crystal, space group, case, functional, binding energy of the loosest Li atom [eV], voltage for the loosest Li atom [V], volume that the loosest Li atom takes up [Å³], change of the cell's net moment with one Li atom removed [μB]
trigonal Cu5NiLi3Ge3, "P3m1, #156", element: Li, r2SCAN, 0.39, 0.39, -3.6, 0.00
triclinic Li8O7B2, "P-1, #2", element: Li, r2SCAN, 3.91, 3.91, -0.7, 1